Simulation summary

MoNb in Imma / PBE / volume: 16.8 Å³ per atom
LiCs2SbI6 in Fm-3m, at 1.5 GPa / WC (remark: without LO-TO splitting) / top optical phonon: 281 cm⁻¹
CuGaAsF in I212121 / r²SCAN / theoretical band gap: 0.70 eV
TaLuO4 in I-4m2 / RPBE (remark: doubtful: it includes the strain energy of another functional's geometry) / energy of formation: -3.13 eV per atom